First-principles data

formula	symmetry	case	functional	remark	slope of the migration barrier with tensile biaxial strain in the (001) plane [meV/%]	slope of the migration barrier with tensile strain under uniaxial stress along [100] [meV/%]
baddeleyite-type HfO2	-	Cu_i diffusion, path: the lowest for long-range travel, charge +2	HSE06	a rival form or path lies close; the supercell may bias an open shell's anisotropy; not checked against measurements	-19	47
HfZrO4	Pc	Ti migration by the interstitial mechanism, an ordered alloy, path: the lowest for long-range travel along one line, charge +2	r2SCAN	depends on the cell's size; a change of spin could lower the barrier; a rival form or path lies close; the supercell may bias an open shell's anisotropy; not checked against measurements	-90	-62